1. InP (F-43m), ordered alloy with Ga on 1 of 4 In sites, neutral In3GaP4 supercell, space group P-43m, (111)[11-2] shear, all other stress components relaxed: r²SCAN d(In–P) of the most stretched bond at shear strain γ = 0% 2.547 Å, d(In–P) of the most stretched bond at shear strain γ = 1.4% 2.551 Å, d(In–P) of the most stretched bond at shear strain γ = 3.5% 2.555 Å, d(In–P) of the most stretched bond at shear strain γ = 7% 2.564 Å, d(In–P) of the most stretched bond at shear strain γ = 10.5% 2.572 Å, d(In–P) of the most stretched bond at shear strain γ = 14% 2.580 Å